Calculated properties

| compound | space group | case | functional | remark | result |
|---|---|---|---|---|---|
| a-GaZnO (Ga:Zn = 1:2) | - | O atom (bonded to 2 Ga and 2 Zn; 3.62 Å from the defect) at interstitial H (charge +1; as a hydroxyl; nearest metals Zn at 2.3 Å, Zn at 2.5 Å, Ga at 2.6 Å, Zn at 2.8 Å and Ga at 2.9 Å) | HSE06 on r2SCAN geometries | such values missed their lab check; a learned potential made the glass; includes a lasting rearrangement of the glass | NQCC C_Q for ¹⁷O 2.81 MHz |
| pristine Cu(110) | - | O atom (in ClMoO2; bonded to Mo, and to Cu of the surface) of the adsorbed product of the step MoO2Cl2 → MoO2Cl* + Cl*, at a coverage of 0.93/nm² | r2SCAN+rVV10 | not fully relaxed in its magnetic state; the product may have lower forms | d_O-Mo 1.74 Å; bond length between adsorbate O and surface Cu 2.02 Å; z coordinate relative to the highest non-hydrogen atom of the slab without adsorbate 1.9 Å |
| Ru | P6_3/mmc | F-F pair (F off-centre on a vacant Ru site), 96 atoms in the defect-free supercell | r²SCAN | not checked against measurements; may include binding to the vacancy beside F; the two sharing one site, which wasn't tried, may be lower; only an order of magnitude, with no vibrational entropy | log₁₀ K_pair at 100 °C (dilute-limit equilibrium ratio of pair concentration to the product of isolated-solute concentrations, all per host atom) 20.5; log₁₀ K_pair at 400 °C (dilute-limit equilibrium ratio of pair concentration to the product of isolated-solute concentrations, all per host atom) 11.4 |
| monoclinic HfO2 | P2_1/c | zirconium incorporated on the hafnium sublattice complexed with lutetium incorporated on the hafnium sublattice, charge 0, spin 1/2, about C1 symmetry, nucleus: Hf with 7 O at 2.04 to 2.21 Å, 2.21 Å from the atom with the most spin | PBEsol on HSE06 geometries | the isotropic part lacks core polarization | isotropic component of the ¹⁷⁷Hf hyperfine tensor -10.4 MHz; axial part (A∥ − A_iso)/2 of the ¹⁷⁷Hf hyperfine tensor -0.34 MHz |
| amorphous Y2Si2O7 | - | one Kr atom | PBE0-D3(BJ) on r2SCAN+rVV10 geometries | not checked against measurements; a learned potential made the glass | insertion energy at the most favorable site (from the gas phase, negative when bound, median across 5 cells) 0.85 eV |
| clean (10-10)-oriented GaN surface | - | Cl atom (in Cl2HSi; bonded to Si, and to Ga of the surface) of reacted SiHCl3 (split into Cl2HSi (on Ga and N) and Cl (on Ga)), at a coverage of 1.01/nm² | r2SCAN on r2SCAN+rVV10 geometries | other products may be lower | Cl Bader charge (ground state) -0.71 e; final-state Bader charge of Cl, including the core-hole charge -0.01 e; adsorbate's uptake of Bader electrons in response to core ionisation (overstates the charge transfer) 0.22 |
| interstitial H in amorphous In2O3 (in cells of 150 atoms) | - | - | HSE06 (relaxed in HSE06) | a learned potential made the glass; not checked against measurements; the RPA puts such levels lower in energy | standard deviation over sites of the (+1/-1) transition level (only hydride configurations counted for charge -1) 0.19 eV |
| 4H-SiC | - | silver incorporated on the silicon sublattice, 4H structure, defect charge -2, electron spin 1/2, hexagonal silicon lattice position, roughly C1 symmetry | HSE06 | - | total silver spin population 0.20 electrons; total carbon spin population 0.74 electrons; total silicon spin population 0.06 electrons |
| atomic Na on a single HfS2 sheet (1T polytype, isolated adatom) | - | - | transition-state theory on rev-vdW-DF2 with r2SCAN+rVV10's prefactor | the same calculation in r2SCAN+rVV10 missed its lab check on barriers; only a scale, as the barrier is under 3 kT | jump rate per path along the easiest diffusion direction at 250 °C 1.9e+11 s⁻¹; jump rate per path along the easiest diffusion direction at 400 °C 3.5e+11 s⁻¹ |
| AlF3 (aluminum fluoride) | - | recoiling F atom, α-AlF3, 2-fold coordinated by Al, 176-atom supercell at 0 K, recoil along [0.76 0.24 -1 0.91], 28° from the nearest bond direction, impact parameter 0.7 Å to the F atom 5.0 Å ahead | r2SCAN molecular dynamics | not checked against measurements; from the kinematics of one head-on collision with a free atom | minimum incident Xe ion energy to transfer the threshold displacement energy (any surviving defect) 101 eV; threshold electron energy for any lasting knock-on damage 300 keV |
| a-In–Ga–Zn–O with cation ratio In:Ga:Zn = 1:2:1 | - | In atom (neighbours O at 2.13, 2.15, 2.16, 2.19, 2.20 and 2.26 Å; nearest metal Zn at 2.90 Å; 5.13 Å from the defect) at an O vacancy with one H 3.8 Å away (charge 0; as H on metal; the missing O was bonded to 1 In and 2 Ga; the metals nearest to the vacant site are In at 1.5 Å, Ga at 1.8 Å, Zn at 2.3 Å, Ga at 2.8 Å and Zn at 3.7 Å) | LAK on r2SCAN geometries | a learned potential made the glass; this form is never the stable one in HSE06 | s-projected atomic spin population (PAW sphere) 0.002 electrons; spin-up minus spin-down p occupancy of the atom's PAW sphere 0.002 electrons; spin-up minus spin-down d occupation in the atom's PAW sphere 0.001 electrons |
| MnCl2(10-14) | - | reaction Mn(THF)2* + 2 Cl* → Mn vacancy + MnCl2(THF)2(g) at a top Mn atom (originally bonded to 5 Cl), lateral cell area of 1.58 nm² | rev-vdW-DF2//r2SCAN+rVV10 | not checked against measurements; a state may be metastable | desorption energy of the etching product 1.98 eV |